Simulation summary

| formula | space group | case | functional | remark | conduction-band effective mass [m_e] |
|---|---|---|---|---|---|
| trigonal Mo2Se3Te | P3m1, trigonal | - | r²SCAN | - | 0.53 |
| famatinite AlGa3As4 | - | +3% axial strain in the [100] direction | rev-vdW-DF2 | - | 0.04 |
| ilmenite-type TiMgO3 | - | - | PBEsol+U | doubtful | 3.48 |
| La2LuAlO6 | C2/m | -2.4% uniaxial strain along [010] | optB88-vdW | - | 0.89 |